First-principles data

With r²SCAN, we obtain for an O atom (bonded to 1 In, 1 Ga and 1 Zn; 3.51 Å from the defect) at an O vacancy (charge 0; the missing O was bonded to 1 In and 2 Ga; nearest metals Ga at 1.5 Å, In at 1.9 Å, Ga at 2.7 Å, Zn at 3.2 Å and Zn at 3.3 Å) in a-InGaZnO₄ at a low density of 4.75 g/cm³ (remark: not checked against measurements; a learned potential made the glass; with the core hole its sign may differ) an initial-state O 1s core-level binding energy shift relative to the O average in the defect-free film of -0.32 eV and an O 1s binding energy shift without final-state effects, relative to the same atom in the absence of the defect of -0.32 eV.